Computed values

With r2SCAN ΔSCF on r2SCAN+rVV10 geometries, we obtain for a surface Zn atom (bonded to 4 O; 1.4 Å below the adsorbate-free surface's top heavy atom) beside intact adsorbed SiMe3(NMe2) on hydroxylated wurtzite ZnO(0001) (5.6 bridging OH/nm²) (coverage 0.92 per nm²) (remark: its lab check passed, but had no case like this; the slab has an unscreened polarization field; a bond of the surface opens) a final-state (screening) part of the Zn 2p3/2 shift (relative to the substrate's own line) of 0.13 eV.